amorphous InGaZnO4 generated with a cooling rate of 270 K/ps, O atom (bonded to 1 In and 2 Ga; 3.89 Å from the defect) at interstitial H (charge +1; as a hydroxyl; nearest metals Ga at 2.4 Å, Zn at 2.6 Å, Ga at 2.6 Å, In at 2.7 Å and In at 2.7 Å) | HSE06 on r2SCAN geometries (remark: such values missed their lab check; a learned potential made the glass) | ¹⁷O C_Q: 5.50 MHz
hydroxylated α-cristobalite SiO2(101) (4.9 OH/nm², single silanols), etch step (*O)HfF3 + HF(g) + H2O(g) → *OH + HfF4(g) + H2O(g) (HF breaking the last Hf-O back bond, with H2O as the proton's relay; once the site has reacted with 2 HF; Hf in place of the reacting Si atom; the site also has a dative bond to *OH), simulation cell of 1.63 nm² | r2SCAN+rVV10 (remark: the reference surface relaxed to a lower form; the saddle covers only a later part of the step) | zero-point correction to the activation barrier (from the start of the path): -0.02 eV | zero-point vibrational energy (ZPVE) contribution to the transition state energy relative to isolated reactants: 0.18 eV